First-principles data

Compound & Space group & Method & Result \\
\hline
CrFe$_3$P$_4$ & Pm, no. 6 & r2SCAN & shear modulus 132 GPa; Young's modulus E 310 GPa; Poisson's ratio (μ) 0.18; crystal density 6.10 g/cm³; bulk modulus 157 GPa; universal anisotropy factor A$_U$ 0.24 \\
Ca3AlO & Pm-3m & r2SCAN & free-carrier plasma energy without interband screening 3.61 eV; lowest plasmon energy ħω_pl 1.20 eV; extent of the optically clear region above the plasmon energy 0.00 eV; solar-weighted absorptance of an optically thick sample 61 %; daylight transmission at 10 nm thickness 49 %; mean ε2 over 800–2500 nm (interband only, no Drude term) 1.9 \\